* single Co adatom on one layer of pseudomorphic W on Ru(0001): PBEsol (remark: the same calculation in r2SCAN+rVV10 missed its lab check on metal adatoms; functionals disagree on its spin; the added element's arrangement is assumed) adsorption energy from the free atom (negative if bound) -5.549 eV
* one Mo adatom on 0.25 ML S/Cu(100): RPBE (remark: the same calculation in r2SCAN+rVV10 missed its lab check on metal adatoms; the adatom is metastable, as it's lower once it enters or rearranges the surface; functionals disagree on its spin; the added element's arrangement is assumed) adsorption energy from the free atom (negative if bound) -3.068 eV